DFT results

r2SCAN+rVV10 run on Cd2GeSiAs4 (I-4) finished: crystal density = 5.34 g/cm^3, energy above the lowest-energy combination of other phases = 0 meV per atom, cohesive energy (E_coh) = 3.13 eV atom⁻¹
r2SCAN meta-GGA run on tetragonal BaSc2O (#115) finished: crystal density = 3.42 g/cm^3, energy above the lowest-energy combination of other phases = 89 meV per atom, cohesive energy (E_coh) = 4.75 eV atom⁻¹, DOS(E_F) = 0.55 per eV per atom
r2SCAN+rVV10 run on rhombohedral U3(BO3)2Cl12 (#148) finished: crystal density = 3.49 g/cm^3, energy above the lowest-energy combination of other phases = 92 meV per atom, cohesive energy (E_coh) = 4.90 eV atom⁻¹
r2SCAN+rVV10 run on tetragonal Cu2CdSiS4 (#121) finished: crystal density = 4.36 g/cm^3, energy above the lowest-energy combination of other phases = -15 meV per atom, cohesive energy (E_coh) = 3.98 eV atom⁻¹ [experimental value: Cu2CdSiS4 (wurtz-stannite, Pmn21): density 4.258 g/cm³ (300 K, X-ray)]